DFT results

r²SCAN run on PtAu5 in Cmmm, #65 finished: interband ε2 at 0.5 eV = 44, interband ε2 at 0.75 eV = 24, interband ε2 at 1 eV = 22, interband ε2 at 1.25 eV = 15, interband ε2 at 1.5 eV = 15, interband ε2 at 2 eV = 12
r²SCAN run on YAuGa in P63/mmc finished: interband ε2 at 3 eV = 7.6, interband ε2 at 5 eV = 8.5
r²SCAN run on CsCl-type YbPd finished: interband ε2 at 0.5 eV = 62, interband ε2 at 0.75 eV = 53, interband ε2 at 1 eV = 38, interband ε2 at 1.25 eV = 34, interband ε2 at 1.5 eV = 24, interband ε2 at 2 eV = 10
r²SCAN run on Nb3VC2As2 in P3m1, #156 finished: interband ε2 at 0.5 eV = 27, interband ε2 at 0.75 eV = 40, interband ε2 at 1 eV = 44, interband ε2 at 1.25 eV = 33, interband ε2 at 1.5 eV = 27, interband ε2 at 2 eV = 23
r2SCAN+rVV10 run on Ba3Ag2As4 in C2/m, #12 finished: interband ε2 at 0.5 eV = 36, interband ε2 at 0.75 eV = 20, interband ε2 at 1 eV = 14, interband ε2 at 1.25 eV = 8.2, interband ε2 at 1.5 eV = 7.3, interband ε2 at 2 eV = 8.9
r²SCAN run on Ba2MgPd4Sn3 in P-4m2, #115 finished: interband ε2 at 3 eV = 6.5, interband ε2 at 5 eV = 5.3
r2SCAN+rVV10 run on Ca2YScTe4 in P2/m finished: interband ε2 at 3 eV = 3.5, interband ε2 at 5 eV = 9.6
r²SCAN run on Ho5Si3B in P6_3/mcm, #193 finished: interband ε2 at 0.5 eV = 40, interband ε2 at 0.75 eV = 29, interband ε2 at 1 eV = 24, interband ε2 at 1.25 eV = 23, interband ε2 at 1.5 eV = 18, interband ε2 at 2 eV = 15